Computed values

cubic In<sub>2</sub>O<sub>3</sub>, pair made of titanium at the indium position and interstitial oxygen, charge -1, on the In site with 6 O at 2.13 to 2.23 Å, atom: In with 7 O at 2.14 to 2.32 Å, 2.2 Å from the defect; HSE06 ΔSCF on r2SCAN geometries (remark: such values missed their lab check, which had only other elements); core-level In 3d binding-energy shift (relative to the same site in the perfect crystal) -0.52 eV; core-level In 3d binding-energy shift (relative to the mean over In's sites in the perfect crystal) -0.50 eV
non-crystalline In-Ga oxide of metal composition In:Ga = 2:1, In atom (with a share of the trapped electrons; neighbours O at 2.19, 2.19, 2.20 and 2.23 Å; nearest metal In at 2.77 Å; 4.04 Å from the defect) at interstitial H (charge -1; as a hydroxyl; nearest metals Ga at 2.4 Å, In at 2.7 Å, In at 2.8 Å, Ga at 2.8 Å and In at 3.0 Å); r2SCAN ΔSCF (remark: not checked against measurements; a learned potential made the glass; it may ionize in a larger cell; metals trap two of the electrons, and in HSE06 such forms are almost never as stable as charge +1; without the cell's charged background, about 0.2 eV higher per unit of positive charge); core-level In 3d binding-energy shift (relative to its element's mean in the defect-free film) -0.47 eV